## orthorhombic BeCN₂ in Cmc2₁, #36, temperature: 300
DFT-r2SCAN results
lattice thermal conductivity in its best direction at 300 K by the Boltzmann equation in r2SCAN: 138.96 W/(m K)
mean lattice thermal conductivity with one isotope of each element at 300 K by the Boltzmann equation in r2SCAN: 89.18 W/(m K)
share of the heat-carrying phonons' scattering that is by four-phonon collisions at 300 K by the Boltzmann equation in r2SCAN: 5.0 %
free path beyond which half of the heat is carried at 300 K by the Boltzmann equation in r2SCAN: 79.1 nm
lattice thermal conductivity along a at 300 K by the Boltzmann equation in r2SCAN: 55.29 W/(m K)
lattice thermal conductivity along b at 300 K by the Boltzmann equation in r2SCAN: 72.63 W/(m K)

## monoclinic LaSeS in P2₁/c, #14, temperature: 300
DFT-HSE06 results
remark: k-mesh untested
lattice thermal conductivity in its best direction at 300 K by the Boltzmann equation in HSE06: 2.34 W/(m K)
mean lattice thermal conductivity with one isotope of each element at 300 K by the Boltzmann equation in HSE06: 2.23 W/(m K)
lattice thermal conductivity along a at 300 K by the Boltzmann equation in HSE06: 2.29 W/(m K)
lattice thermal conductivity along b at 300 K by the Boltzmann equation in HSE06: 2.24 W/(m K)
lattice thermal conductivity along c at 300 K by the Boltzmann equation in HSE06: 2.11 W/(m K)

## hexagonal Ba₃MgTe₂S₃ in P6̄2m, #189
r2SCAN+rVV10 results
shear modulus: 15 GPa
Young's modulus: 40 GPa

## Ag2CdSnSe4 in Pc
r2SCAN's bands fitted to HSE06's (with spin-orbit coupling) results
band gap of the bands used, in HSE06 with spin-orbit coupling: 0.92 eV